DFT results

1. BF3 adsorbed on bare Ni(111), coverage 1.20 per nm², intact: r2SCAN+rVV10 minimum nonbonded F(ads)···Ni(surf) distance 3.00 Å, maximum adsorption-induced B–F bond length change 0.005 Å